First-principles data

DFT (r2SCAN) run on InGaZnO4 (amorphous), Ga atom (bonded to 5 O; 3.92 Å from the defect) at an O vacancy holding one H (charge -1; as H on metal; the missing O was bonded to 3 In and 1 Zn; nearest metals In at 1.7 Å, Zn at 1.7 Å, In at 2.1 Å, In at 2.5 Å and Ga at 3.6 Å) (remark: such values missed their lab check; a learned potential made the glass; it may ionize in a larger cell; metals trap two of the electrons, and in HSE06 such forms are almost never as stable as charge +1) finished: ⁷¹Ga quadrupolar coupling constant C_Q = -13.3 MHz, EFG tensor asymmetry = 0.82
hybrid DFT (HSE06) run on C at O's lattice site in an m-HfO2(010) stack between Mo(110) electrodes, site in the monoclinic-phase HfO2 film with 3 Hf bonds, 9.8 Å from the electrode's outermost plane at interface 1, 9.4×10¹³ cm⁻² (remark: one site in one model) finished: defect charge state with EF aligned to the electrode Fermi level = -2 e, change in the electrode's Bader electron count caused by the defect = -0.55, shortest interatomic distance from the C atom to a bonded neighbor, Hf = 2.010 Å, charge state of the C atom by Bader charge partitioning = -1.85 e
rev-vdW-DF2 run on hydroxyl-terminated α-Al2O3(0001) (15.3 μ-OH/nm²), band of the skeletal bend at C bonded to O and Ru (mixed with the skeletal bend at Ru bonded to six C and O; the highest in wavenumber of 3 such; one mode per cell) at the reacting site after the step Ru(dmbd)(CO)3 → Ru(dmbd)(CO)2* + CO (dmbd = 2,3-dimethylbutadiene), lateral cell size 1.4 nm² (remark: such values missed their lab check in r2SCAN+rVV10; the product may have lower forms) finished: band position (harmonic approximation) = 584 1/cm
hybrid DFT (HSE06) run on GaN, complex formed by a Fe atom occupying a Ga lattice site and a native N interstitial, most favourable atomic arrangement for each defect charge (remark: not checked against measurements) finished: lowest principal value of the force dipole tensor at defect charge q = 0 (positive when it dilates the crystal) = 7.4 eV, intermediate principal elastic dipole component, charge 0 (sign convention: positive = expansive) = 11.2 eV, P1 in the 0 charge state (elastic dipole principal values ordered P1 ≥ P2 ≥ P3, positive for dilatation of the crystal) = 21.1 eV